* (001)-oriented KInGe2O6 surface (space group C2/c), 5.4 Å thick film: HSE06 ionization potential 6.8 eV
* (010)-oriented Pd3Au2Al surface (space group Cmmm), 12.4 Å thick film: HSE06 work function 4.8 eV
* AlB2-type TiB2 (space group P6/mmm), platinum atom occupying a titanium lattice site, 1 of 8 replaced: HSE06 density of states within about 0.4 eV of the Fermi level 0.128 states/eV per atom
* CaAg2Ge2 (space group I4/mmm), neutral Ag vacancy, 25-atom cell, from the pure elements: mBEEF (remark: doubtful: it includes the strain energy of another functional's geometry) formation energy 1.1 eV